Task: estimate the r²SCAN result for rutile MgF2 in P42/mnm.
Answer: elastic constant C33 208 GPa, elastic constant C44 56.6 GPa and elastic constant C66 102 GPa
When it is measured, the C33 is 199 GPa (tetragonal, single crystal, 298 K), the C44 is 55.4 GPa (single crystal) and the C66 is 97.8 GPa (single crystal, 298 K, ultrasonic pulse).

Q: What does r2SCANh give for rock-salt PbSe in Fm-3m?
A: The elastic constant C33 is 131 GPa, the elastic constant C44 is 18.9 GPa and the elastic constant C66 is 18.9 GPa.
When it is measured, the C44 is 15.9 GPa (rock salt, 298 K).

Q: What does rVV10 give for infinite-layer LaNiO2?
A: The elastic constant C33 is 238 GPa, the elastic constant C44 is 40.1 GPa and the elastic constant C66 is 76.0 GPa.

Task: estimate the revPBE+D3 result for palmierite-type Sr3(PO4)2.
Answer: elastic constant C33 187 GPa, elastic constant C44 42.2 GPa and elastic constant C66 43.8 GPa